DD-RSH-CAM gives Hf$_3$Ge$_3$N$_8$ [C2, #5] a theoretical maximum gap around the Fermi energy of 3.311 eV and a theoretical ε(lowest unoccupied) − ε(highest occupied) of 3.311 eV.
DFT-PBEsol gives H substituting for N (next to 2 W and 3 Zr) in ZrWN2 [P-6m2] (1 in 16) a DOS near E$_F$ (about ±0.4 eV) of 0.369 states/eV per atom.
DFT-HSE06 predicts that Se on the O site (site 2 of 2) in scandium orthoaluminate perovskite (1 in 24) has a theoretical maximum gap around the Fermi energy of 5.226 eV and a theoretical ε(lowest unoccupied) − ε(highest occupied) of 5.226 eV.
DFT-PBEsol gives Mn on the In site in delafossite copper indium oxide [R$\bar{3}$m, #166] (1 in 7) a theoretical maximum gap around the Fermi energy of 0.590 eV and a theoretical ε(lowest unoccupied) − ε(highest occupied) of 0.000 eV.
DFT-HSE06 predicts that the In$_2$BSb$_3$ (100) surface [I$\bar{4}$m2, #119] (8.5 Å film) (remark: doubtful) has a theoretical E$_g$^dir of 0.239 eV.
DFT (LDA) predicts that Pd$_2$Sn$_2$Te$_5$Se$_3$ [P1, #1] (remark: doubtful: it includes the strain energy of another functional's geometry) has an E$_f$ of -0.2 eV atom⁻¹.
MACE-MPA-0 (machine-learned potential) gives MgCu2SiS2Te2 [Fmm2] a θ$_D$ from elastic constants of 239.0 K.
r2SCAN+rVV10 predicts that a neutral Ni-site vacancy (site 2 of 3) in PtNi$_5$Al$_6$ [Cmmm, #65] (36-atom cell) has a DOS near E$_F$ (about ±0.4 eV) of 0.401 states/eV per atom.
PET-OMAD-S+D3(BJ) (machine-learned potential) predicts that La$_8$P$_8$Se$_7$S [Pm, #6] has an E$_f$ of -1.5 eV atom⁻¹.
DFT-r2SCAN predicts that the K$_2$LaReN$_4$ (100) surface [I$\bar{4}$, #82] (12.1 Å film) has an E$_{surf}$ of 0.3 J/m^2.
DFT-HSE06 predicts that Ca on the Ru site in RuB$_2$ (ruthenium diboride) [Pmmn, #59] (1 in 8) has a DOS near E$_F$ (about ±0.4 eV) of 0.160 states/eV per atom.
MS2 gives the neutral Mg self-interstitial in Mg$_2$PbF$_6$ [P$\bar{3}$1m, #162] (27-atom cell, from the pure elements) (remark: doubtful: it includes the strain energy of another functional's geometry) a defect formation energy of 1.1 eV.